At the r2SCAN on HSE06 geometries level, $\mathrm{V_{Ge}}$-$\mathrm{V_{O}}$ in alpha-quartz GeO$_{2}$ (charge +1, spin 1/2, about C1 symmetry, nucleus: O with 1 O at 1.45 Å and 1 Ge at 1.81 Å, part of the defect, 2.82 Å from the atom with the most spin) shows a quadrupolar coupling constant χ of oxygen-17 of -17.9 MHz and a site spin magnetisation (Voronoi-cell integration) of 0.027 electrons.
According to HSE, a Tc substitutional on Ga in InGaZnO4 (P2/m) (Ga and Zn ordered in rows, charge +1, spin 3/2, about Cs symmetry, nucleus: O with 1 Ga at 1.87 Å, 1 Tc at 1.96 Å and 1 Zn at 2.05 Å, 1.96 Å from the atom with the most spin, mean of 2 alike) has a Fermi contact hyperfine coupling a$_{iso}$ of ¹⁷O of -16.7 MHz, an anisotropic ¹⁷O hyperfine coupling constant b (A∥ = a + 2b) of 4.08 MHz, a quadrupolar coupling constant χ of oxygen-17 of 5.05 MHz, an EFG asymmetry parameter η of 0.02, a site spin magnetisation (Voronoi-cell integration) of 0.132 electrons and a PAW-sphere s spin population of the atom of 0.006 electrons.
At the GGA-PBEsol level, the band of the bend of OH bonded to two Al (the 2nd highest in wavenumber of 4 such; 2 modes per cell) at the reacting site after the step O-H* + Si(nPr)Cl3 → O-Si(nPr)Cl2* + HCl on hydroxyl-covered (0001) face of alpha-Al$_{2}$O$_{3}$ with 15.3 bridged OH groups/nm² (1.4 nm² surface cell) (remark: not checked against measurements; the product may have lower forms; less sure, as it couples to atoms that were held) shows an out-of-plane IR intensity per cell of 36 km/mol.
According to rev-vdW-DF2, the transition state for nitrogen diffusion into ferromagnetic cobalt(0001) (the least strongly bound of 10.5 N/nm² adsorbed atoms (5 per cell), the others staying on the surface, on the path between its preferred site in the top 2.15 Å and its preferred site 2.15 to 4.3 Å below the surface) has a vertical position of N above the clean surface's outermost atoms of -1.90 Å, a nearest-neighbor N–Co distance of 1.71 Å, a nearest-neighbor N–N distance between this atom and the rest of the layer of 3.27 Å, a Bader charge on N of -0.92 e and a slab magnetic moment change of -11.5 Bohr magnetons.
According to LAK on r2SCAN geometries, an O atom (bonded to 1 In and 3 Ga at 1.94 to 2.25 Å) in amorphous In-Ga-O with In:Ga = 1:1 (no defects, quench #8) (remark: such values missed their lab check; a learned potential made the glass) has a ¹⁷O quadrupolar coupling constant C_Q of 4.14 MHz.
According to r2SCAN+rVV10, one CO2 molecule in hydrogenated amorphous carbon with 36 atomic percent hydrogen (simulated as C$_{96}$H$_{54}$) (at one cell's bottleneck, in a ring of 23 C atoms, centred 1.52 Å from the nearest atom of the undisturbed glass, closest contact O to H 1.83 Å, at the transition state) (remark: the glass is a bond-switching model; for the intact gas, which may also react with the glass) has an ω$_{harm}$ of the guest (7th highest mode, fixed host) of 190 cm-1 and an ω$_{harm}$ of the guest (8th highest mode, fixed host) of 110 cm-1.
According to r2SCAN+rVV10//rev-vdW-DF2, CHCOH adsorbed on the Al/Ru-terminated RuAl(110) surface (remark: the same calculation in rev-vdW-DF2 missed its lab check; the slab's lower magnetic state isn't used) has an E$_{ads}$ (negative if bound) of -3.74 eV and a formation energy taking CH$_{4}$(g), H$_{2}$O(g) and H$_{2}$(g) as reference states of 2.25 eV.
At the r2SCAN+rVV10//rev-vdW-DF2 level, MoOF4 adsorbed on Mo(110) precovered with 10.7 NH per nm² (1.12 nm² cell) (remark: the same calculation in rev-vdW-DF2 missed its lab check on clean surfaces) shows an E$_{ads}$ (negative if bound) of -2.97 eV.
According to r²SCAN, Ti segregant at the Al-terminated Ir(111)/α-Al$_{2}$O$_{3}$(0001) coincidence interface (minimum-energy site, areal solute density 1/0.77 nm⁻², commensurate 3:1 surface cells, θ = 30°, ε(Al$_{2}$O$_{3}$) = -1.1%, -1.1%) (remark: an idealized interface, with no sites tried inside the Al2O3) has a shortest Ti-Ir distance from the solute of 2.63 Å, an atoms-in-molecules (AIM) charge of the Ti solute atom of 1.63 e and a Voronoi atomic volume of segregated Ti of 13.7 Å3.
According to r2SCAN molecular dynamics, one impact of a neutral 25 eV Ar atom on initially bare TiN(100), after 2.8 exchanges per nm² of N for 3 Cl (incident along the normal, aimed at a point 0.1 Å from the highest Ti atom, on a line that passes 0.10 Å from Ti at the top and 0.09 Å from N 1.9 Å below the top, slab at 0 K, depths below the host's highest atom, negative above it) (remark: one trajectory, not a mean) has a potential energy change at 1.2 fs of -0.02 eV, a potential energy change at 7.1 fs of -0.05 eV, a potential energy change at 13 fs of 0.00 eV, a potential energy change at 18.9 fs of 0.83 eV, a potential energy change at 26.2 fs of 11.06 eV and a potential energy change at 28.8 fs of 16.01 eV.
At the TASK level, V_O near the HfO$_{2}$/GaAs(001) interface (Ga-terminated GaAs) (0.4 Å into the amorphous HfO2 from interface 2, the lower cation-terminated (001) face of GaAs against HfO2, at a site bonded to 2 Ga + 1 Hf) (remark: one site in one model; a lower structure may be missing; the same calculation in HSE06 missed its lab check) shows a disproportionation energy U_eff for 2 D^q → D^(q+1) + D^(q−1), q = +1 of -0.64 eV.
At the r2SCAN+rVV10//rev-vdW-DF2 level, the reaction SiH2I2* → SiHI2* + H* on Si-terminated CoSi2(111) precovered with 1.3 iPr-amd per nm² (1.49 nm² cell, iPr-amd: N,N'-diisopropylacetamidinate) (remark: not checked against measurements) shows a reaction energy at infinite separation of the adsorbed species of -1.08 eV.